Simulation summary

We ran PBE0-D3(BJ) on the gas-phase reaction AsI2 → AsI + I and found that its As-I distance to the leaving ligand in the reactant is 2.520 Å, its total Wiberg-Mayer bond order to the leaving ligand is 1.12, its relaxed force constant of the bond that breaks is 166 N/m, its Bader charge on the leaving ligand in the reactant is -0.21 e and its electronic dissociation energy to unrelaxed fragments is 230 kJ/mol.